DFT results

r2SCAN gives Ru segregated at the Σ3 (112)[1-10] symmetric tilt grain boundary in fcc Ir (Ir substitutional site, 1.4 Å off the boundary plane, 1 solute/0.72 nm²) (remark: this method missed its lab check) an E_seg vs. substitutional solute in bulk Ir (E_seg < 0: segregation favored) of 0.08 eV.